First-principles data

GGA-PBEsol run on MgZn6O7 [C2/m], -1.2% uniaxial strain along [010] finished: distance from Zn to its farthest first-shell neighbor = 2.161 Å, mean transverse strain ε_trans = 0.377 %